Simulation summary

formula & case & functional & remark & result \\
\hline
amorphous In-Ga-Zn oxide (In:Ga:Zn = 2:1:2) & Zn atom (neighbours O at 1.97, 2.00, 2.06 and 2.16 Å; H at 1.66 Å; nearest metal Zn at 2.63 Å; 1.66 Å from the defect) at interstitial H (charge 0; as H on metal; nearest metals Zn at 1.7 Å, Ga at 3.0 Å, Zn at 3.4 Å, In at 3.4 Å and In at 3.5 Å) & LAK on r2SCAN geometries & a learned potential made the glass; the structure isn't a minimum in HSE06; this form is never the stable one in HSE06 & net s spin on the atom (in its PAW sphere) -0.001 electrons; net p spin on the atom (in its PAW sphere) 0.019 electrons; net d spin on the atom (in its PAW sphere) 0.093 electrons \\
amorphous oxide with a metal composition of In:Ga:Zn = 1:3:6 & Zn atom (neighbours O at 1.88, 1.90, 1.96 and 2.11 Å; nearest metal Zn at 2.89 Å; 4.42 Å from the defect) at interstitial H (charge 0; as H on metal; nearest metals Zn at 1.7 Å, Zn at 1.7 Å, Zn at 2.8 Å, Zn at 3.0 Å and Zn at 3.1 Å) & HSE06 on r2SCAN geometries & a learned potential made the glass; the structure isn't a minimum in HSE06; this form is never the stable one in HSE06 & net s spin on the atom (in its PAW sphere) -0.008 electrons; net p spin on the atom (in its PAW sphere) 0.008 electrons; net d spin on the atom (in its PAW sphere) 0.037 electrons \\
low-density amorphous structure of InGaZnO$_4$ at 5.53 grams per cubic centimetre & In atom (neighbours O at 2.03, 2.14, 2.14 and 2.27 Å; H at 1.87 Å; nearest metal Zn at 3.19 Å; 1.87 Å from the defect) at an O vacancy holding one H (charge 0; as H on metal; the missing O was bonded to 2 In and 1 Zn; nearest metals Zn at 1.9 Å, In at 2.2 Å, In at 2.2 Å, In at 3.2 Å and Zn at 3.2 Å) & DFT (r2SCAN) & a learned potential made the glass; it may ionize in a larger cell; this form is never the stable one in HSE06 & net s spin on the atom (in its PAW sphere) 0.005 electrons; net p spin on the atom (in its PAW sphere) 0.009 electrons; net d spin on the atom (in its PAW sphere) 0.002 electrons \\
amorphous oxide with a metal composition of In:Ga:Zn = 3:2:1 & O atom (neighbours In at 2.06 Å (which has 4 O), In at 2.15 Å (4 O), In at 2.24 Å (6 O); 3.65 Å from the defect) at an O vacancy holding one H (charge 0; as H on metal; the missing O was bonded to 1 In, 2 Ga and 1 Zn; nearest metals In at 1.8 Å, Ga at 2.0 Å, Zn at 2.2 Å, Ga at 2.5 Å and Ga at 3.5 Å) & LAK on r2SCAN geometries & a learned potential made the glass; it may ionize in a larger cell; this form is never the stable one in HSE06 & net s spin on the atom (in its PAW sphere) 0.005 electrons; net p spin on the atom (in its PAW sphere) 0.055 electrons \\
a-Ga-Zn-O (cation ratio Ga:Zn = 1:1) & O atom (neighbours Ga at 1.90 Å (which has 4 O), Ga at 1.93 Å (4 O), Zn at 1.99 Å (3 O), Zn at 2.20 Å (4 O); 2.45 Å from the defect) at an O vacancy holding two H (charge +1; as two H on metals; the missing O was bonded to 2 Ga and 1 Zn; nearest metals Ga at 2.0 Å, Zn at 2.0 Å, Ga at 2.4 Å, Zn at 3.1 Å and Ga at 3.2 Å) & DFT (r2SCAN) & a learned potential made the glass; the structure isn't a minimum in HSE06; this form is never the stable one in HSE06 & net s spin on the atom (in its PAW sphere) 0.005 electrons; net p spin on the atom (in its PAW sphere) 0.046 electrons \\
amorphous oxide with a metal composition of In:Ga:Zn = 1:2:1 & In atom (neighbours O at 2.05, 2.09, 2.17, 2.17 and 2.28 Å; nearest metal In at 2.92 Å; 2.22 Å from the defect) at an O vacancy (charge +1; the missing O was bonded to 3 In; nearest metals In at 2.0 Å, In at 2.2 Å, In at 2.8 Å, Ga at 3.3 Å and Ga at 3.9 Å) & LAK on r2SCAN geometries & a learned potential made the glass; this form is never the stable one in HSE06 & net s spin on the atom (in its PAW sphere) 0.035 electrons; net p spin on the atom (in its PAW sphere) 0.042 electrons; net d spin on the atom (in its PAW sphere) 0.011 electrons \\
amorphous oxide with a metal composition of In:Ga:Zn = 4:2:3 & O atom (neighbours Ga at 1.87 Å (which has 3 O), Zn at 2.07 Å (5 O), In at 2.12 Å (6 O), In at 2.31 Å (6 O); 3.12 Å from the defect) at an O vacancy (charge +1; the missing O was bonded to 1 In, 1 Ga and 1 Zn; nearest metals Ga at 1.9 Å, Zn at 2.3 Å, In at 2.6 Å, Zn at 3.0 Å and In at 3.5 Å) & HSE06 on r2SCAN geometries & a learned potential made the glass; it may ionize in a larger cell; this form is never the stable one in HSE06 & net s spin on the atom (in its PAW sphere) 0.005 electrons; net p spin on the atom (in its PAW sphere) 0.046 electrons \\
amorphous oxide with a metal composition of In:Ga:Zn = 2:3:1 & In atom (neighbours O at 2.10, 2.14, 2.14, 2.19, 2.24 and 2.47 Å; nearest metal Zn at 3.01 Å; 4.21 Å from the defect) at an O vacancy (charge +1; the missing O was bonded to 1 In, 1 Ga and 1 Zn; nearest metals In at 1.9 Å, Zn at 2.3 Å, Ga at 2.6 Å, In at 3.0 Å and In at 3.2 Å) & LAK on r2SCAN geometries & a learned potential made the glass; this form is never the stable one in HSE06 & net s spin on the atom (in its PAW sphere) 0.002 electrons; net p spin on the atom (in its PAW sphere) 0.000 electrons; net d spin on the atom (in its PAW sphere) 0.000 electrons \\
amorphous oxide with a metal composition of In:Ga:Zn = 1:4:1 & O atom (neighbours Ga at 1.83 Å (which has 3 O), Ga at 1.86 Å (4 O), Zn at 1.98 Å (4 O); 3.03 Å from the defect) at an O vacancy holding two H (charge +1; as H2; the missing O was bonded to 3 Ga; nearest metals Ga at 1.9 Å, Ga at 2.4 Å, Ga at 2.8 Å, Ga at 3.0 Å and Ga at 3.2 Å) & HSE06 on r2SCAN geometries & a learned potential made the glass; this form is never the stable one in HSE06 & net s spin on the atom (in its PAW sphere) 0.007 electrons; net p spin on the atom (in its PAW sphere) 0.050 electrons \\
amorphous In-Zn oxide (In:Zn = 1:1) & O atom (neighbours Zn at 1.96 Å (which has 4 O), In at 2.04 Å (5 O), In at 2.14 Å (5 O); 3.66 Å from the defect) at an O vacancy holding two H (charge +1; as two H on metals; the missing O was bonded to 2 In and 1 Zn; nearest metals Zn at 1.8 Å, In at 2.1 Å, In at 2.2 Å, In at 3.2 Å and In at 3.4 Å) & DFT (r2SCAN) & a learned potential made the glass; the structure isn't a minimum in HSE06; this form is never the stable one in HSE06 & net s spin on the atom (in its PAW sphere) 0.001 electrons; net p spin on the atom (in its PAW sphere) 0.053 electrons \\
amorphous In-Ga-Zn oxide (In:Ga:Zn = 1:1:4) & O atom (neighbours Zn at 1.91 Å (which has 4 O), Zn at 1.96 Å (4 O), In at 2.05 Å (3 O); 3.22 Å from the defect) at an O vacancy (charge +1; the missing O was bonded to 1 In and 2 Zn; nearest metals Zn at 1.8 Å, In at 1.9 Å, Zn at 1.9 Å, Zn at 2.9 Å and In at 3.0 Å) & LAK on r2SCAN geometries & a learned potential made the glass; this form is never the stable one in HSE06 & net s spin on the atom (in its PAW sphere) 0.003 electrons; net p spin on the atom (in its PAW sphere) 0.087 electrons \\
amorphous In-Ga-Zn oxide (In:Ga:Zn = 3:1:2) & O atom (neighbours Zn at 2.01 Å (which has 4 O), Zn at 2.04 Å (4 O), In at 2.12 Å (5 O), In at 2.26 Å (6 O); H at 2.17 Å; 2.17 Å from the defect) at interstitial H (charge 0; as H on metal; nearest metals Zn at 1.8 Å, In at 2.3 Å, In at 2.8 Å, Zn at 3.0 Å and Ga at 3.1 Å) & DFT (r2SCAN) & a learned potential made the glass; the structure isn't a minimum in HSE06; this form is never the stable one in HSE06 & net s spin on the atom (in its PAW sphere) 0.007 electrons; net p spin on the atom (in its PAW sphere) 0.146 electrons \\
amorphous In-Ga-Zn oxide (In:Ga:Zn = 5:1:6) & Zn atom (neighbours O at 1.89, 2.04, 2.15, 2.19 and 2.47 Å; H at 1.78 Å; nearest metal Zn at 2.50 Å; 1.78 Å from the defect) at interstitial H (charge 0; as H on metal; nearest metals Zn at 1.8 Å, Zn at 1.8 Å, Zn at 1.8 Å, In at 2.9 Å and Zn at 3.3 Å) & LAK on r2SCAN geometries & a learned potential made the glass; the structure isn't a minimum in HSE06; this form is never the stable one in HSE06 & net s spin on the atom (in its PAW sphere) -0.004 electrons; net p spin on the atom (in its PAW sphere) -0.006 electrons; net d spin on the atom (in its PAW sphere) 0.063 electrons \\
amorphous oxide with a metal composition of In:Ga:Zn = 2:1:3 & O atom (neighbours Ga at 1.86 Å (which has 3 O), Zn at 1.97 Å (4 O), In at 2.15 Å (5 O); 2.86 Å from the defect) at an O vacancy (charge +1; the missing O was bonded to 1 Ga and 2 Zn; nearest metals Ga at 1.7 Å, Zn at 2.0 Å, Zn at 2.1 Å, Zn at 3.0 Å and Ga at 3.5 Å) & HSE06 on r2SCAN geometries & a learned potential made the glass; this form is never the stable one in HSE06 & net s spin on the atom (in its PAW sphere) 0.005 electrons; net p spin on the atom (in its PAW sphere) 0.048 electrons \\
amorphous oxide with a metal composition of In:Ga:Zn = 1:1:2 & In atom (neighbours O at 2.11, 2.14, 2.21, 2.24, 2.31 and 2.40 Å; nearest metal Zn at 2.90 Å; 3.91 Å from the defect) at an O vacancy (charge +1; the missing O was bonded to 2 In and 2 Zn; nearest metals Zn at 2.0 Å, In at 2.1 Å, In at 2.3 Å, Zn at 2.4 Å and In at 3.2 Å) & DFT (r2SCAN) & a learned potential made the glass; this form is never the stable one in HSE06 & net s spin on the atom (in its PAW sphere) 0.004 electrons; net p spin on the atom (in its PAW sphere) 0.000 electrons; net d spin on the atom (in its PAW sphere) 0.000 electrons \\
amorphous Ga-Zn oxide (Ga:Zn = 1:2) & Zn atom (neighbours O at 1.89, 1.90, 2.06, 2.22 and 2.39 Å; nearest metal Ga at 2.75 Å; 2.97 Å from the defect) at interstitial H (charge 0; as H on metal; nearest metals Zn at 1.7 Å, Zn at 1.9 Å, Zn at 2.9 Å, Zn at 3.0 Å and Ga at 3.1 Å) & DFT (r2SCAN) & a learned potential made the glass; this form is never the stable one in HSE06 & net s spin on the atom (in its PAW sphere) -0.002 electrons; net p spin on the atom (in its PAW sphere) -0.002 electrons; net d spin on the atom (in its PAW sphere) 0.007 electrons \\